gaseous Co(tBu-dad)2, name: bis(1,4-di-tert-butyl-1,4-diazabutadiene)cobalt by ωB97M-V//ωB97X-D3(BJ) (remark: spin-contaminated) → N 2p AO contribution to the excess-electron MO (optimized anion) 55 %, C 2p AO contribution to the excess-electron MO (optimized anion) 37 %, root-mean-square orbital radius r_rms of the excess electron (relaxed anion) 2.0 Å